DFT results

orthorhombic ZnInAsSe (Pmn21), donors: 5, acceptors: 5, bias: 0.3
functional: HSE06 with spin-orbit coupling, on the junction's k-mesh
calculated energy gap E_g of the crystal forming the junction (spin-orbit interaction included): 1.04 eV

orthorhombic Mg2PtO4 (Imma)
functional: HSE06 with spin-orbit coupling, on the junction's k-mesh
calculated energy gap E_g of the crystal forming the junction (spin-orbit interaction included): 2.96 eV

wurtzite-derived Mg2SbN3
functional: HSE06 with spin-orbit coupling, on the junction's k-mesh
calculated energy gap E_g of the crystal forming the junction (spin-orbit interaction included): 2.70 eV

Mg2SnGeN4 (Pmn21), plane: (1 0 0), donors: 10, acceptors: 10, bias: 0.6, permittivity: 11.7
functional: HSE06 with spin-orbit coupling, on the junction's k-mesh
calculated energy gap E_g of the crystal forming the junction (spin-orbit interaction included): 2.73 eV